crystal	symmetry	functional	result
tetragonal LaAuH	#129	r²SCAN	dNN(La–H) 2.44 Å; dNN(La–Au) 3.12 Å
orthorhombic BaGa2B2O7	#63	r²SCAN	dNN(B–O) 1.35 Å; dNN(Ga–O) 1.84 Å; dNN(Ba–O) 2.73 Å
cubic Fr2LiYbBr6	#225	r2SCAN+rVV10	dNN(Li–Br) 2.73 Å; dNN(Yb–Br) 2.75 Å; dNN(Fr–Br) 3.88 Å
FePO4	I-4	r2SCAN+U	dNN(P–O) 1.53 Å; dNN(Fe–O) 1.87 Å
rhombohedral YInGa2I6	#146	r2SCAN+rVV10	dNN(Y–I) 3.01 Å; dNN(Ga–I) 3.17 Å; dNN(In–I) 3.38 Å
monoclinic NaScV2O7	#5	r²SCAN	dNN(V–O) 1.68 Å; dNN(Sc–O) 2.09 Å; dNN(Na–O) 2.32 Å
Sc4IrPd2Ag	R-3m	r²SCAN	dNN(Sc–Ir) 2.75 Å; dNN(Sc–Pd) 2.78 Å; dNN(Sc–Ag) 2.90 Å
trigonal SrLaCu2As2	#164	r²SCAN	dNN(Cu–As) 2.42 Å; dNN(La–Cu) 3.14 Å; dNN(Sr–As) 3.25 Å
rhombohedral Y2SnTe	#166	r2SCAN+rVV10	dNN(Y–Sn) 3.04 Å; dNN(Y–Te) 3.16 Å
orthorhombic Y5Bi	#65	r²SCAN	closest Y–Y contact distance 3.41 Å; dNN(Y–Bi) 3.47 Å
tetragonal Rb2OsCl6	#139	r2SCAN+rVV10	dNN(Os–Cl) 2.31 Å; dNN(Rb–Cl) 3.44 Å
tetragonal YCoRhGe2	#119	r²SCAN	dNN(Co–Ge) 2.39 Å; dNN(Rh–Ge) 2.39 Å; dNN(Y–Ge) 3.17 Å
YZrSbO6	P-31c	r²SCAN	dNN(Sb–O) 1.99 Å; dNN(Zr–O) 2.10 Å; dNN(Y–O) 2.31 Å
monoclinic EuY2UN4	#11	r²SCAN	dNN(U–N) 2.23 Å; dNN(Y–N) 2.45 Å; dNN(Eu–N) 2.47 Å
trigonal TlYHgF6	#149	r²SCAN	dNN(Y–F) 2.18 Å; dNN(Hg–F) 2.32 Å; dNN(Tl–F) 2.79 Å
triclinic C10H9BrN4S	#2	r2SCAN+rVV10	dNN(C–Br) 1.90 Å
tetragonal Y12Fe2In3	#139	r²SCAN	closest Fe–Fe contact distance 2.34 Å; dNN(Y–Fe) 2.91 Å; dNN(Y–In) 3.17 Å
monoclinic Cu2NiTe3	#11	r2SCAN+rVV10	dNN(Ni–Te) 2.47 Å; dNN(Cu–Te) 2.55 Å
orthorhombic Y2FeB6	#55	r²SCAN	closest B–B contact distance 1.69 Å; dNN(Fe–B) 2.28 Å; dNN(Y–B) 2.56 Å
Y2PdS	Cmcm	r²SCAN	dNN(Y–S) 2.75 Å; dNN(Y–Pd) 2.84 Å
Sr3Au3Ge2	Cmcm	r²SCAN	dNN(Au–Ge) 2.57 Å; dNN(Sr–Au) 3.19 Å
triclinic Np2O3Cl4	#2	r2SCAN+rVV10	dNN(Np–O) 2.00 Å; dNN(Np–Cl) 2.72 Å
tetragonal TaOF3 (tantalum oxytrifluoride)	#136	r2SCAN+rVV10	dNN(Ta–F) 1.84 Å; dNN(Ta–O) 1.91 Å
monoclinic NaSbBr4	#5	r2SCAN+rVV10	dNN(Sb–Br) 2.67 Å; dNN(Na–Br) 2.92 Å